Computed values

formula, space group, theory, remark, computed widest DOS gap near the Fermi level EF [eV], expt.
Ag2SnSe3, Fdd2, HISS, doubtful, 0.632, "Ag2SnSe3 (phase not stated): band gap 0.81 eV (293 K, photoelectric measurements)"